Task: estimate the r2SCAN+rVV10 result for Pd$_{3}$BiH [No. 221].
Answer: magnetization M 0.00 μB/atom

Task: estimate the DFT-PBE result for MnPtBi [F-43m].
Answer: magnetization M 1.38 μB/atom

Task: estimate the r2SCAN+rVV10 result for Tl$_{3}$ErBr$_{6}$ [No. 5] (remark: 4f moments left out).
Answer: magnetization M 0.00 μB/atom

Q: What does DFT-r2SCAN give for TaWB6 [R3m]?
A: The magnetization M is 0.00 μB/atom.

Task: estimate the r2SCAN+rVV10 result for RbSnBr$_{2}$Cl [No. 62].
Answer: magnetization M 0.00 μB/atom

Task: estimate the DFT-r2SCAN result for Ni4Sb3Te3 [Pm].
Answer: magnetization M 0.00 μB/atom

Q: What does HSE06+D3 give for TiOBr$_{2}$ [No. 12]?
A: The magnetization M is 0.00 μB/atom.

Q: What does r2SCAN+rVV10 give for HfTaSe$_{4}$ [No. 12]?
A: The magnetization M is 0.00 μB/atom.

Task: estimate the DFT-PBE result for SrTaSbO$_{6}$ [No. 149].
Answer: magnetization M 0.00 μB/atom

Q: What does DFT-r2SCAN give for Rh6TmP4 [No. 174] (remark: 4f moments left out)?
A: The magnetization M is 0.00 μB/atom.

Task: estimate the DFT-r2SCAN result for Ca$_{2}$PtAu [No. 225].
Answer: magnetization M 0.00 μB/atom

Q: What does r2SCAN+rVV10 give for PbMg$_{2}$I$_{6}$ [No. 162]?
A: The magnetization M is 0.00 μB/atom.

Q: What does r2SCAN+rVV10 give for Ba$_{2}$ThN$_{2}$ [No. 164] (remark: the magnetic order is undecided)?
A: The magnetization M is 0.02 μB/atom.

Task: estimate the DFT-r2SCAN result for Ba$_{2}$CaBiO$_{6}$ [No. 225].
Answer: magnetization M 0.10 μB/atom

Q: What does DFT-r2SCAN give for ScGeSbO6 [P42nm]?
A: The magnetization M is 0.00 μB/atom.

Q: What does r2SCAN+rVV10 give for Mg2PtTe [R-3m]?
A: The magnetization M is 0.00 μB/atom.

Task: estimate the DFT-r2SCAN result for BaAuIn [Pnma].
Answer: magnetization M 0.00 μB/atom

Task: estimate the r2SCAN+rVV10 result for Ba$_{3}$Ag$_{4}$S$_{5}$ [No. 166].
Answer: magnetization M 0.00 μB/atom

Task: estimate the r2SCAN+rVV10 result for tetragonal Mo$_{5}$Si$_{3}$ [No. 140].
Answer: magnetization M 0.00 μB/atom

Q: What does DFT-r2SCAN give for Ba2PdAg [Fm-3m]?
A: The magnetization M is 0.00 μB/atom.

Task: estimate the DFT-r2SCAN result for Sr2Al6O11 [Pnnm].
Answer: magnetization M 0.00 μB/atom

Q: What does DFT-r2SCAN give for PrMg [Pm-3m] (remark: 4f moments left out)?
A: The magnetization M is 0.00 μB/atom.

Task: estimate the r2SCAN+rVV10 result for Li$_{2}$PbZnO$_{4}$ [No. 119].
Answer: magnetization M 0.00 μB/atom

Q: What does r2SCAN+rVV10 give for TaReO6 [C2]?
A: The magnetization M is 0.00 μB/atom.

Task: estimate the DFT-r2SCAN result for OsPt3B [R-3m].
Answer: magnetization M 0.00 μB/atom

Q: What does HSE06+D3 give for GaAlS3 [C2/m]?
A: The magnetization M is 0.00 μB/atom.

Q: What does DFT-r2SCAN give for InBS$_{3}$ [No. 9]?
A: The magnetization M is 0.00 μB/atom.

Q: What does DFT-r2SCAN give for LiPbF$_{3}$ [No. 221]?
A: The magnetization M is 0.00 μB/atom.

Task: estimate the vdW-DF-cx result for SrHI [No. 129].
Answer: magnetization M 0.00 μB/atom

Task: estimate the DFT-r2SCAN result for CaAcNi$_{4}$ [No. 186].
Answer: magnetization M 0.00 μB/atom

Task: estimate the r2SCAN+rVV10 result for Li$_{2}$Si$_{2}$O$_{5}$ [No. 37].
Answer: magnetization M 0.00 μB/atom

Task: estimate the DFT-PBE result for Ca$_{3}$Mg [No. 221].
Answer: magnetization M 0.00 μB/atom